Formula; Space group; Case; Theory; Remark; Substitution energy E_sub [eV]
FeB-type zirconium monogermanide; -; Ga substitutional on Ge, sublattice concentration 1/16; PBEsol; -; 0.19
Sc3S4; P-1; P substitutional on S (4-fold site), sublattice concentration 1/16; PET-OMat-S (machine-learned potential); -; 1.53
α-silver gallium oxide; -; H substitutional on O, sublattice concentration 1/14; PBEsol; -; 3.88
ordered InP0.4Sb0.6; Cm; Sn substitutional on In (site 3 of 5), sublattice concentration 1/15; r²SCAN; doubtful; 0.97
Rh3Co; P6_3/mmc; Au substitutional on Rh, sublattice concentration 1/18; r²SCAN; doubtful: two programs disagree under PBEsol; 0.65
6R-calcium disilicide; R-3m; Sr substitutional on Ca, sublattice concentration 1/8; optB88-vdW; doubtful: it includes the strain energy of another functional's geometry; 0.04
L12 TiPt3; Pm-3m; Co substitutional on Ti, sublattice concentration 1/8; MACE-MPA-0 (machine-learned potential); -; 2.90
Y5Ir2Ga; Fmmm; Zn substitutional on Ga, sublattice concentration 1/4; r²SCAN; -; 0.65
D022 tantalum trialuminide; -; Sb substitutional on Al (site 1 of 2), sublattice concentration 1/27; PET-OMAD-S (machine-learned potential); -; 1.68
η-Ti4Ni2O; -; Hf substitutional on Ti (16-fold site), sublattice concentration 1/16; HSE06; doubtful; 0.16
ordered In0.5Al0.5P0.5Sb0.5; R3m; Ge substitutional on In (next to 4 Sb), sublattice concentration 1/8; r²SCAN; -; 0.86
K2Zn3O4; C2/c; N substitutional on O (site 1 of 2), sublattice concentration 1/16; r2SCAN+D3(BJ)-ATM; doubtful: it includes the strain energy of another functional's geometry; 4.60
Pt3Cu2; P-3m1; Zn substituting for Cu, 1 in 14; HSE06; -; -1.08
BaCu; R-3m; La substitutional on Ba, sublattice concentration 1/14; LDA; doubtful: it includes the strain energy of another functional's geometry; 0.11
Ca2Au4Ga3Sn; C222; Cu substitutional on Au (site 3 of 3), sublattice concentration 1/12; r2SCAN+SOC; doubtful: it includes the strain energy of another functional's geometry; 0.65
YMnCo4; F-43m; Re substitutional on Mn, sublattice concentration 1/4; PBEsol; -; 0.99
palladium silicide; P31m; Pt substitutional on Pd (4-fold site), sublattice concentration 1/18; r2SCAN+rVV10; -; -0.16
Sr2CuNi3Sb4; C222; Pt substitutional on Ni (5-fold site), sublattice concentration 1/9; HSE06; -; -0.73
AgCu2; Fd-3m; In substitutional on Ag, sublattice concentration 1/8; r²SCAN; doubtful; -0.28
arsenic triselenide; C2/m; C substitutional on As (3-fold site), sublattice concentration 1/12; HSE06; doubtful: it includes the strain energy of another functional's geometry; 3.45
RbAgZnSe2; C2/m; Pb substitutional on Ag, sublattice concentration 1/6; HSE06; doubtful: it includes the strain energy of another functional's geometry; 1.06
ordered K0.4Li0.6I; C2/m; Na substitutional on Li (4-fold site), sublattice concentration 1/9; PET-OMat-S+D3(BJ) (machine-learned potential); -; 0.17
SrRu2O6; P-31m; Fe substitutional on Ru, sublattice concentration 1/6; r²SCAN; doubtful: the cells may be in different spin or electronic states, so their differences needn't come from the stated change; -2.79
211 MAX phase vanadium aluminum carbide; -; Mo substitutional on Al, sublattice concentration 1/8; PBEsol; -; 1.28
A15 V3Au; Pm-3n; Mg substituting for Au, 1 in 8; MACE-MPA-0 (machine-learned potential); -; 1.44
L12 TaRh3; -; Sb substitutional on Ta, sublattice concentration 1/8; r²SCAN; -; 1.49
magnesium peroxide; Pa-3; Li substitutional on Mg, sublattice concentration 1/16; rev-vdW-DF2; doubtful: it includes the strain energy of another functional's geometry; 3.32
double perovskite Ba2NiOsO6; -; S substitutional on O, sublattice concentration 1/24; LDA; doubtful: it includes the strain energy of another functional's geometry; 3.72
TiMoS3Te; P3m1; Bi substitutional on Mo (next to 6 S), sublattice concentration 1/6; HSE06+D3(BJ); doubtful: it includes the strain energy of another functional's geometry; 4.18
6H-Ba4Ta2O9; P6_3/m; Ag substitutional on Ta, sublattice concentration 1/4; r2SCAN+D3(BJ); -; 12.81
gallium vanadate; Cmcm; Ti substitutional on vanadium, sublattice concentration 1/6; r2SCAN+D3(BJ)-ATM; doubtful: it includes the strain energy of another functional's geometry; 1.21
CrPd5Te; P4/mmm; I substitutional on Te, sublattice concentration 1/4; PBEsol; not the ground state; 1.23